Computed values

- SrTl4S3 (I4/mcm, no. 140): r2SCAN mass per unit volume 7.62 g/cm3, cohesive energy of the solid 3.22 eV per atom
- MgSnF6 (R-3): r2SCAN high-frequency dielectric constant 2.08
- AgLuTe2 (R-3m, no. 166): r2SCAN+rVV10 (remark: without LO-TO splitting) top zone-centre optical mode 137 cm⁻¹
- NaNdO2 (I41/amd): r2SCAN, of the electrons alone, at long wavelengths RI 1.912, birefringence 0.015
- TlLaO2 (R3m): r2SCAN mass per unit volume 7.94 g/cm3, cohesive energy of the solid 5.36 eV per atom
- KH4Cl5 (I-42m, no. 121): r2SCAN+rVV10 mass per unit volume 1.58 g/cm3, formation energy ΔE_cp relative to the most competing phases 21 meV/atom, cohesive energy of the solid 2.64 eV per atom
- La2SiO4I2 (P21/c, no. 14): r2SCAN+D4 ε(0) 11.1
- SnICl (Pmn21): rev-vdW-DF2 average volume per atom 31.1 Å³ per atom
- RbB2F7 (P21, no. 4): r2SCAN+rVV10 mass per unit volume 2.87 g/cm3, formation energy ΔE_cp relative to the most competing phases 3 meV/atom, cohesive energy of the solid 5.14 eV per atom
- Au3ScCl6 (P-31c): r2SCAN+rVV10 average volume per atom 23.8 Å³ per atom
- AuGaAl (F-43m): PBEsol average volume per atom 18.2 Å³ per atom
- RuZr3 (P4/mmm, no. 123): PBE spin polarization of the current (negative for minority spin) 0.0 %
- MgCN2 (R-3m, no. 166): r2SCAN largest principal effective mass of holes 1.68 mₑ, splitting between the top two valence bands at the VBM 0.00 eV, minimum energy separation to the next conduction band for states near the CBM 3.02 eV, closest approach in energy of the top valence band to the next lower band around the VBM 0.00 eV
- rock-salt YBi (Fm-3m): PBEsol ω_log 12.2 meV, λ × mean-squared phonon energy 26 meV²
- Ba8Hf7TiO24 (Amm2): r2SCAN ΔH_f -3.62 eV per atom
- Na2Al2O7B2 (P-31c, no. 163): r2SCAN high-frequency dielectric constant 2.40
- KAuTe (P63/mmc): r2SCAN+rVV10, harmonic one-dimensional root-mean-square displacement of tellurium at 298 K from dispersion-corrected r2SCAN 0.125 Å
- HgSrS2 (C2/m, no. 12): r2SCAN ΔH_f -1.31 eV per atom
- Tc4Mo3Zr (Im-3m, no. 229): PBEsol with the coupling to phonons electronic specific heat coefficient γ 30.75 mJ/(mol K²)
- LaTlPb2 (P4/mmm): linear response in r2SCAN electron-phonon coupling constant λ 0.40
- ScMgPd3 (I4mm): r2SCAN ΔH_f -0.74 eV per atom
- AlGaCu (P4mm, no. 99): r2SCAN ΔH_f -0.10 eV per atom
- Fe7SnN2 (I-42m): r2SCAN mass per unit volume 7.72 g/cm3, formation energy ΔE_cp relative to the most competing phases 103 meV/atom, cohesive energy of the solid 4.52 eV per atom, total density of states (TDOS) at E_F 0.32 per eV per atom
- SrRaAs2 (P-6m2, no. 187): r2SCAN+rVV10 magnetic moment 0.00 μB/atom
- ZnC2N2 (P-43m, no. 215): HSE06 computed smallest direct band-gap energy E_g,dir 7.94 eV, mass per unit volume 1.87 g/cm3, formation energy ΔE_cp relative to the most competing phases 266 meV/atom [experiment: density = 1.852 g/cm³ (C3, cubic)]
- CdCa2As2 (Cmc21, no. 36): r2SCAN+rVV10 hydrostatic piezoelectric coefficient d_h 11.1 pC/N, minimum principal strain per unit electric field along the polar axis -16.6 pC/N, maximum shear piezoelectric coefficient 36.1 pC/N, highest piezoelectric coupling k² for thickness-shear vibration 13.5 %
- SrSiP2 (I-42d, no. 122): r2SCAN+rVV10 average volume per atom 22.7 Å³ per atom
- TaBiOF6 (P21/m, no. 11): HSE06 computed smallest direct band-gap energy E_g,dir 6.16 eV, computed band gap including spin-orbit coupling 5.39 eV
- CaAl2C2 (P-3m1): r2SCAN average volume per atom 13.0 Å³ per atom
- Zn2GeSe4 (I-4): HSE06 computed band gap 2.05 eV
- Bi4Te2O9Br2 (P4mm): r2SCAN+rVV10 ΔH_f -1.26 eV per atom
- Ca2Ga2O5 (Ima2): r2SCAN splitting between the top two valence bands at the VBM 0.45 eV, minimum energy separation to the next conduction band for states near the CBM 2.41 eV, closest approach in energy of the top valence band to the next lower band around the VBM 0.38 eV, magnitude of the exchange splitting of the conduction band edge 0.00 eV, energy separation between the VBM and the opposite-spin valence band edge 0.00 eV